compound & symmetry & case & theory & remark & avg. Fermi velocity vF [10⁵ m/s] \\
\hline
NbAlN2 & P-3m1 & +1.2% (0001) biaxial strain & DFT-r2SCAN & doubtful & 4.534 \\